Calculated properties

r²SCAN ΔSCF on r²SCAN+rVV10 geometries predicts that a surface Cu atom (bonded to H and 8 Cu; level with the adsorbate-free surface's top heavy atom; one of 3 alike) beside reacted GeH4 (split into GeH3 (on Cu) and H (on Cu)) on clean (100) surface of copper (surface coverage 0.99 nm⁻²) (remark: its lab check passed, but had no case like this; other products may be lower) has a Cu 2p3/2 core-level binding energy relative to EF (calibrated against one experimental peak) of 932.62 eV, a ΔEB(Cu 2p3/2) relative to the substrate line of -0.19 eV, an initial-state component of the Cu 2p3/2 binding energy shift with respect to the substrate line of -0.43 eV and a Cu 2p3/2 core-level shift from the substrate line (final-state part only) of 0.24 eV. r²SCAN ΔSCF on r²SCAN+rVV10 geometries predicts that a surface Cu atom (bonded to O, and to O of the adsorbate; 0.6 Å below the adsorbate-free surface's top heavy atom) beside reacted CF3COOH (split into C2F3O2 (on Cu) and H (on O)) on bare Cu₂O (111) substrate (surface coverage 0.81 nm⁻²) (remark: its lab check passed, but had no case like this; another termination may be more stable; the surface is metastable, as it has a lower form; includes a rearrangement of the slab; its calibration, in a metal, may not carry over; other products may be lower; less sure for a transition metal in a compound) has a Cu 2p3/2 binding energy (referenced to the vacuum level of the adsorbate-free surface, calibrated to one measured line) of 937.59 eV.